DFT results

With HSE06, we obtain for aluminum-site calcium complexed with aluminum-site titanium in wurtzite AlN (charge -1, spin 1/2, about Cs symmetry, nucleus: N with 2 Al at 1.84 Å, 1 Ti at 1.90 Å and 1 Ca at 2.26 Å, 1.9 Å from the atom with the most spin) an isotropic ¹⁴N hyperfine coupling a of -3.83 MHz, an axial ¹⁴N hyperfine coupling b (A∥ = a + 2b) of -0.71 MHz, a quadrupole coupling eQVzz/h of ¹⁴N of 0.60 MHz, a field-gradient asymmetry η of 0.53, a net spin on the atom (in its Voronoi cell) of -0.005 electrons and a net s spin on the atom (in its PAW sphere) of -0.002 electrons.
With r²SCAN, we obtain for Rh_i in amorphous MgAl₂O₄ (charge state -1, E_F at midgap, averaged over the lowest-energy site of each cell) (remark: not checked against measurements; a learned potential made the glass) a solution energy (against bulk Rh) of 4.05 eV and a solution energy (against a free Rh atom) of -1.36 eV.